BaO3Sn (space group C2/c), (010) surface, 10.4-Å-thick slab by GGA-PBEsol → electron affinity χ 2.60 eV; vs experiment: BaO3Sn (Pm-3m): electron affinity = 3.91 eV